Calculated properties

Calculations on NbLi2SbO6 (space group R3) with r2SCAN yield a density of 4.79 g/cm³ and a cohesive energy of 5.16 eV/atom.
With r2SCAN+rVV10, we obtain for VCs3Se4 (space group Pnma) an energy of formation of -1.33 eV/atom.
With a learned potential, on a structure that the potential relaxed and DFT didn't, we obtain for Cs2PdTl6 (space group P-62m) a volume by a learned potential, on a structure that it relaxed and DFT didn't of 33.57 Å³ per atom, a formation energy by a learned potential, on a structure that it relaxed and DFT didn't of -0.088 eV per atom and an energy above rivals by a learned potential, on a structure that it relaxed and DFT didn't of 93 meV per atom.
With phonons alone in r2SCAN, at 300 K, we obtain for TiP-type zirconium monoarsenide a mean free path of electrons at 300 K in r2SCAN of 7.7 nm.
Calculations on Y3Se4 (space group Pm-3m) with r2SCAN yield a resistivity at 300 K of a square wire 8 nm wide in r2SCAN of 49.5 μΩ cm.
With r2SCAN, of the electrons alone, we obtain for BaBr2Cl4 (space group C2/m) a refractive index of 1.903.
Calculations on Mg6GeN2Se (space group P4/mmm) with a calculation of effective masses (r2SCAN on HSE06's structure, without spin-orbit coupling) yield a mean hole mass of 0.20 mₑ, a density-of-states mass of the electrons of 0.16 mₑ, an electron mass in the lightest direction of 0.15 mₑ, an electron mass in the heaviest direction of 0.21 mₑ, an electrons' distance to the next band at their edge of 0.54 eV and a density-of-states mass of the holes of 0.38 mₑ.
Calculations on Fe7ZnO8 (space group P-1) with r2SCAN+U yield a largest atomic moment of 3.42 μB, a magnetisation of 0.29 T and a lead of parallel spins over the best other order of -19 meV per magnetic atom.
Calculations on Sr2CrOsO6 (space group R-3) with r2SCAN yield a volume of 11.9 Å³/atom.
With r2SCAN, we obtain for ReAlO4 (space group C2/m) an energy of formation of -2.38 eV/atom.
With r2SCAN, we obtain for ScAl2B6 (space group P6/mmm) a width of the hyperbolic range of photon energy of 0.28 eV, a chroma C* of 9, a lightness L* of 74, a redness a* of -1, a yellowness b* of 9 and a least plasma energy over polarisations of 4.08 eV.
Calculations on ScZnON (space group P3m1) with r2SCAN yield a density of 5.05 g/cm³, an energy above competing phases of -3 meV/atom and a cohesive energy of 5.27 eV/atom.
In experiments on HgF2 (Fm-3m), the formation enthalpy is -1.4599 eV/atom (298 K). With r2SCAN+D4, we obtain for HgF2 (space group P-62m) an energy of formation of -1.62 eV/atom.
With HSE06, we obtain for RbGeCl3 (space group P21/m) an energy of formation of -1.40 eV/atom.
With r2SCAN+rVV10, we obtain for Al8Cu4Ca (space group I4/mmm) a density of 4.35 g/cm³, an energy above competing phases of -7 meV/atom, a cohesive energy of 4.03 eV/atom and a states at Fermi level of 0.20 per eV per atom.
Calculations on SnTiPb2O6 (space group I4mm) with r2SCAN yield a calculated band gap of 2.93 eV.
Calculations on CdIrKH6 (space group F-43m) with r2SCAN yield a density of 5.52 g/cm³ and an energy above competing phases of 138 meV/atom.
Calculations on MoCrF6 (space group R-3) with r2SCAN+U yield a largest atomic moment of 2.38 μB, a magnetisation of 0.00 T and a lead of parallel spins over the best other order of -8 meV per magnetic atom.
With r2SCAN+rVV10, averaged at 300 K, we obtain for BiMnLi (space group P4/nmm) a mean hole mass of 0.72 mₑ.
Calculations on HfCsIO6 (space group Imma) with r2SCAN yield a net moment of 0.00 μB/atom.
Calculations on VSiB (space group Cmcm) with r2SCAN yield a phonon-limited resistivity at 300 K of 12.7 μΩ cm.
Calculations on Fe2Sr2LiN3 (space group C2/c) with r2SCAN yield a hole mass in the heaviest direction of 7.70 mₑ, a holes' distance to the next band at their edge of 1.08 eV, an electrons' least distance to the next band, among the states near their edge of 0.26 eV, a holes' least distance to the next band, among the states near their edge of 0.84 eV, a distance from the electrons' edge to the other spin's of 0.00 eV and a distance from the holes' edge to the other spin's of 0.00 eV.
With r2SCAN, we obtain for Sr2PbO4-type cadmium stannate an energy of formation of -1.55 eV/atom.
With vdW-DF-cx, we obtain for Pt3PdLi4H4 (space group P4mm) a density of 10.45 g/cm³, an energy above competing phases of 31 meV/atom and a states at Fermi level of 0.17 per eV per atom.
With a learned potential, quasi-harmonic to first order, on a structure that the potential relaxed and DFT didn't, we obtain for TcSrB4 (space group Pbam) a mean linear thermal expansion at 300 K by a learned potential of 6.1 10⁻⁶/K, a mean linear thermal expansion from 300 to 1000 K by a learned potential of 7.8 10⁻⁶/K, a mean Grüneisen parameter at 300 K by a learned potential of 1.28, a thermal pressure coefficient at 300 K by a learned potential of 3.22 MPa/K, a thermal expansion along a at 300 K by a learned potential of 5.9 10⁻⁶/K and a thermal expansion along b at 300 K by a learned potential of 6.3 10⁻⁶/K.
Calculations on BeCu4Hf (space group R3m) with r2SCAN yield a volume of 12.4 Å³/atom.
With r2SCAN, we obtain for TiPN3 (space group Cmc21) a volume of 11.2 Å³/atom.
With Boltzmann equation in PET-MAD, on a structure that the potential relaxed and DFT didn't, we obtain for Pd2Li2O3 (space group P42/nmc) (temperature: 300) a mean lattice thermal conductivity at 300 K by the Boltzmann equation in a learned potential of 6.22 W/(m K), a lattice thermal conductivity in its best direction at 300 K by the Boltzmann equation in a learned potential of 6.82 W/(m K), a lattice thermal conductivity in its worst direction at 300 K by the Boltzmann equation in a learned potential of 5.03 W/(m K), a ratio of the best direction's lattice thermal conductivity to the worst's at 300 K by the Boltzmann equation in a learned potential of 1.36, a mean lattice thermal conductivity with one isotope of each element at 300 K by the Boltzmann equation in a learned potential of 6.32 W/(m K) and a mean width of the phonons, as a share of their frequency, at 300 K by the Boltzmann equation in a learned potential of 6.2 %.
With r2SCAN, we obtain for TiThO4 (space group P21/c) a density of 7.56 g/cm³, an energy above competing phases of 37 meV/atom and a cohesive energy of 7.39 eV/atom.
Calculations on TlRbCl2 (space group Amm2) with r2SCAN yield a calculated least direct gap of 3.44 eV.
Calculations on CaBa2F6 (space group Immm) with r2SCAN, of the electrons alone, at long wavelengths yield a refractive index of 1.506 and a birefringence of 0.006.
Calculations on AuCu3-type Sn3Y (space group Pm-3m) with r2SCAN yield a spread of the superconducting gap over the Fermi surface in r2SCAN of 14 %, a coherence length without defects in r2SCAN of 70 nm, a London penetration depth without defects of 39 nm, a product of λ and the phonons' mean square energy in r2SCAN of 107 meV² and a logarithmic mean energy of the phonons that couple in r2SCAN of 7.2 meV.